Computed values

| Formula | Symmetry | System | Functional | r2SCAN energy change on adsorption of H₂ without dissociation [eV] |
|---|---|---|---|---|
| hexagonal perovskite Nb₄Ba₅O₁₅ | - | (0001) slab | r²SCAN | -0.10 |
| tetragonal Zn₂HgMgS₄ | I4̄2m | (110) slab | r²SCAN | -0.07 |
| pyrite-type MgSe2 | Pa-3 | (100) surface | r²SCAN | -0.09 |
| cubic perovskite BaMoO3 | Pm-3m | (100) surface | r²SCAN | -0.13 |
| Dy5Se4 | R-3m | (10-110) surface | r²SCAN | -0.16 |
| rhombohedral ScSbTe₃ | R3m | (112̄0) slab | r²SCAN | -0.22 |
| orthorhombic IrCuO₄ | Cmmm | (010) slab | r²SCAN | -0.07 |
| CsGdSiS4 | P212121 | (010) surface | r²SCAN | -0.07 |
| Mg4Pt2AlSi | P-6m2 | (0001) surface | r²SCAN | -0.08 |
| LaMg3Ag2 | P6/mmm | (30-31) surface | r²SCAN | -0.17 |
| tetragonal titanium beryllide | I4/mmm | (101) slab | r²SCAN | -0.50 |
| perovskite AlTi₃C | - | (100) slab | r²SCAN | -0.42 |
| TaFeGe | Pnma | (101) surface | r²SCAN | -0.50 |
| tetragonal BiSc₂O | P4/nmm | (001) slab | r²SCAN | -0.17 |
| rhombohedral Al₂Zr₄S | R3̄m | (011̄5) slab | r²SCAN | -0.24 |
| cubic Ba₄As₃ | I4̄3d | (100) slab | r²SCAN | -0.10 |
| monoclinic HfTeO₅ | C2/c | (112̄) slab | r²SCAN | -0.20 |
| cubic La₃SiBr₃ | I4₁32 | (110) slab | r²SCAN | -0.21 |
| rhombohedral HoSbTe₃ | R3m | (112̄0) slab | r²SCAN | -0.24 |
| tetragonal MoHfN | P4/nmm | (001) slab | r²SCAN | -0.18 |
| tetragonal Be₂GeSiAs₄ | I4̄ | (100) slab | r²SCAN | -0.17 |
| perovskite VCdO₃ | - | (120) slab | r²SCAN | -0.12 |
| rhombohedral Ta₂Hf₂C₃ | R3̄m | (101̄7) slab | r²SCAN | -0.24 |
| monoclinic Ti₈C₃N₂ | C2/m | (221) slab | r²SCAN | -0.19 |